DFT results

Y2Pt12Si7 (P-3) | DFT-r2SCAN | imaginary part of the dielectric constant due to interband transitions at 3 eV: 13 | imaginary part of the dielectric constant due to interband transitions at 5 eV: 10
Sc3Pt2Zn3 (P-62m) | DFT-r2SCAN | imaginary part of the dielectric constant due to interband transitions at 3 eV: 9.4 | imaginary part of the dielectric constant due to interband transitions at 5 eV: 9.7
MgRu3B4 (Cmcm) | DFT-r2SCAN | imaginary part of the dielectric constant due to interband transitions at 3 eV: 15 | imaginary part of the dielectric constant due to interband transitions at 5 eV: 11
TiIr4Al3 (I4/mmm) | DFT-r2SCAN | imaginary part of the dielectric constant due to interband transitions at 3 eV: 17 | imaginary part of the dielectric constant due to interband transitions at 5 eV: 11
YScW2C3 (Cm) | DFT-r2SCAN | imaginary part of the dielectric constant due to interband transitions at 0.5 eV: 47 | imaginary part of the dielectric constant due to interband transitions at 0.75 eV: 41 | imaginary part of the dielectric constant due to interband transitions at 1 eV: 37 | imaginary part of the dielectric constant due to interband transitions at 1.25 eV: 29 | imaginary part of the dielectric constant due to interband transitions at 1.5 eV: 23 | imaginary part of the dielectric constant due to interband transitions at 2 eV: 14
Ag3Al (I4/mmm) | DFT-r2SCAN | imaginary part of the dielectric constant due to interband transitions at 3 eV: 8.5 | imaginary part of the dielectric constant due to interband transitions at 5 eV: 3.9
Ge3AsTe4 (Imm2) | r2SCAN+rVV10 | imaginary part of the dielectric constant due to interband transitions at 3 eV: 11 | imaginary part of the dielectric constant due to interband transitions at 5 eV: 1.7
TaMn2Ga5 (I4/mmm) | DFT-r2SCAN | imaginary part of the dielectric constant due to interband transitions at 0.5 eV: 40 | imaginary part of the dielectric constant due to interband transitions at 0.75 eV: 41 | imaginary part of the dielectric constant due to interband transitions at 1 eV: 33 | imaginary part of the dielectric constant due to interband transitions at 1.25 eV: 27 | imaginary part of the dielectric constant due to interband transitions at 1.5 eV: 27 | imaginary part of the dielectric constant due to interband transitions at 2 eV: 26
LaFe6Si6 (P6/mmm) | DFT-r2SCAN | imaginary part of the dielectric constant due to interband transitions at 3 eV: 14 | imaginary part of the dielectric constant due to interband transitions at 5 eV: 14
Au7Sn (C2/m) | DFT-r2SCAN | imaginary part of the dielectric constant due to interband transitions at 3 eV: 8.4 | imaginary part of the dielectric constant due to interband transitions at 5 eV: 5.2
AgAl (P4/nmm) | DFT-r2SCAN | imaginary part of the dielectric constant due to interband transitions at 3 eV: 16 | imaginary part of the dielectric constant due to interband transitions at 5 eV: 2.7
EuTl3 (Pm-3m) | DFT-r2SCAN | imaginary part of the dielectric constant due to interband transitions at 3 eV: 5.3 | imaginary part of the dielectric constant due to interband transitions at 5 eV: 4.5
MnPtCu2 (P4/mmm) | DFT-r2SCAN | imaginary part of the dielectric constant due to interband transitions at 0.5 eV: 41 | imaginary part of the dielectric constant due to interband transitions at 0.75 eV: 34 | imaginary part of the dielectric constant due to interband transitions at 1 eV: 18 | imaginary part of the dielectric constant due to interband transitions at 1.25 eV: 24 | imaginary part of the dielectric constant due to interband transitions at 1.5 eV: 35 | imaginary part of the dielectric constant due to interband transitions at 2 eV: 32
BaMgCu (I4/mmm) | DFT-r2SCAN | imaginary part of the dielectric constant due to interband transitions at 0.5 eV: 76 | imaginary part of the dielectric constant due to interband transitions at 0.75 eV: 35 | imaginary part of the dielectric constant due to interband transitions at 1 eV: 27 | imaginary part of the dielectric constant due to interband transitions at 1.25 eV: 24 | imaginary part of the dielectric constant due to interband transitions at 1.5 eV: 16 | imaginary part of the dielectric constant due to interband transitions at 2 eV: 7.1
Zr4Ni2Ga5 (P2/m) | DFT-r2SCAN | imaginary part of the dielectric constant due to interband transitions at 0.5 eV: 64 | imaginary part of the dielectric constant due to interband transitions at 0.75 eV: 47 | imaginary part of the dielectric constant due to interband transitions at 1 eV: 31 | imaginary part of the dielectric constant due to interband transitions at 1.25 eV: 26 | imaginary part of the dielectric constant due to interband transitions at 1.5 eV: 23 | imaginary part of the dielectric constant due to interband transitions at 2 eV: 23
MgIr3B2 (P6/mmm) | DFT-r2SCAN | imaginary part of the dielectric constant due to interband transitions at 3 eV: 14 | imaginary part of the dielectric constant due to interband transitions at 5 eV: 11
NiIn3 (Cmcm) | DFT-r2SCAN | imaginary part of the dielectric constant due to interband transitions at 3 eV: 20 | imaginary part of the dielectric constant due to interband transitions at 5 eV: 3.9
Ca3LaPt4 (P4/mmm) | DFT-r2SCAN | imaginary part of the dielectric constant due to interband transitions at 0.5 eV: 23 | imaginary part of the dielectric constant due to interband transitions at 0.75 eV: 13 | imaginary part of the dielectric constant due to interband transitions at 1 eV: 22 | imaginary part of the dielectric constant due to interband transitions at 1.25 eV: 30 | imaginary part of the dielectric constant due to interband transitions at 1.5 eV: 29 | imaginary part of the dielectric constant due to interband transitions at 2 eV: 18
NaCl-type LaS | r2SCAN+rVV10 | imaginary part of the dielectric constant due to interband transitions at 3 eV: 2.3 | imaginary part of the dielectric constant due to interband transitions at 5 eV: 3.4
PdPtZn (Cm) | DFT-r2SCAN | imaginary part of the dielectric constant due to interband transitions at 0.5 eV: 91 | imaginary part of the dielectric constant due to interband transitions at 0.75 eV: 46 | imaginary part of the dielectric constant due to interband transitions at 1 eV: 32 | imaginary part of the dielectric constant due to interband transitions at 1.25 eV: 25 | imaginary part of the dielectric constant due to interband transitions at 1.5 eV: 23 | imaginary part of the dielectric constant due to interband transitions at 2 eV: 17
Ba11Sb10 (Immm) | r2SCAN+rVV10 | imaginary part of the dielectric constant due to interband transitions at 0.5 eV: 0.26 | imaginary part of the dielectric constant due to interband transitions at 0.75 eV: 1.4 | imaginary part of the dielectric constant due to interband transitions at 1 eV: 3.9 | imaginary part of the dielectric constant due to interband transitions at 1.25 eV: 5.8 | imaginary part of the dielectric constant due to interband transitions at 1.5 eV: 7.4 | imaginary part of the dielectric constant due to interband transitions at 2 eV: 11
ZrPd15In4 (P4/mmm) | DFT-r2SCAN | imaginary part of the dielectric constant due to interband transitions at 0.5 eV: 78 | imaginary part of the dielectric constant due to interband transitions at 0.75 eV: 36 | imaginary part of the dielectric constant due to interband transitions at 1 eV: 25 | imaginary part of the dielectric constant due to interband transitions at 1.25 eV: 23 | imaginary part of the dielectric constant due to interband transitions at 1.5 eV: 30 | imaginary part of the dielectric constant due to interband transitions at 2 eV: 32
Pt2TaGa (P63/mmc) | DFT-r2SCAN | imaginary part of the dielectric constant due to interband transitions at 0.5 eV: 2.1 | imaginary part of the dielectric constant due to interband transitions at 0.75 eV: 5.2 | imaginary part of the dielectric constant due to interband transitions at 1 eV: 15 | imaginary part of the dielectric constant due to interband transitions at 1.25 eV: 26 | imaginary part of the dielectric constant due to interband transitions at 1.5 eV: 18 | imaginary part of the dielectric constant due to interband transitions at 2 eV: 9.3
PdCu3Au7 (P3m1) | DFT-r2SCAN | imaginary part of the dielectric constant due to interband transitions at 0.5 eV: 61 | imaginary part of the dielectric constant due to interband transitions at 0.75 eV: 27 | imaginary part of the dielectric constant due to interband transitions at 1 eV: 19 | imaginary part of the dielectric constant due to interband transitions at 1.25 eV: 15 | imaginary part of the dielectric constant due to interband transitions at 1.5 eV: 14 | imaginary part of the dielectric constant due to interband transitions at 2 eV: 12